First-principles data

transition-state theory on optB88-vdW//r2SCAN+rVV10 run on amorphous SiO2 with 4.1 OH per 100 Å² of surface, reaction Ru(C6H6)(chd) → Ru(C6H6)* + chd (Ru(C6H6)(chd) = (benzene)(1,3-cyclohexadiene)ruthenium) at a full inhibitor layer of bis(dimethylamino)dimethylsilane (bound by SiMe2(NMe2)2 + H* → SiC4H12N* + C2H7N; 2.1 per nm²), less one molecule per cell,, 1.45 nm² supercell, gas pressure 10 Pa (remark: not checked against measurements; from a constrained structure, not a true saddle; one patch of a glass that a learned potential made; other bonds change too; the constraint may raise the top; the reference layer relaxed to a lower form; the slab has a lower form; the true top may be higher; with estimated vibrations) finished: log10 of the net rate per site in s⁻¹, ignoring competing reactions (150 °C) = -30.4, log10 of the net rate per site in s⁻¹, ignoring competing reactions (250 °C) = -24.8, log10 of the net rate per site in s⁻¹, ignoring competing reactions (350 °C) = -21.0